{"formula": "V_O + 2 H near the a-HfO₂/a-In₂O₃ interface", "case": "6.5 Å deep in a-In₂O₃, measured from interface 1", "xc": "HISS", "remark": "one site in one model; one charge is only metastable; the glass itself may hold the carrier; the passivant doesn't stay bonded at the defect; a nearby site is lower; a lower state of another sort isn't counted; includes a wider rearrangement of the stack; an unsure charge correction; the same calculation in HSE06 missed its lab check", "thermodynamic charge-state transition energy (+4/+2) measured from the valence band top of amorphous In₂O₃ [eV]": 3.68}